First-principles data

Crystal, System, Theory, Remark, Minimum Hf–O bond length [Å], Longest Hf–O bond [Å]
OH-terminated m-HfO2(001) (7.6 bridging OH nm⁻²), "surface Hf atom (bonded to 8 O; 4.2 Å below the adsorbate-free surface's top heavy atom) beside reacted F2 (split into 2 × F (on Hf)), adsorbate coverage of 0.95 per nm²", r2SCAN+rVV10, other products may be lower, 2.04, 2.49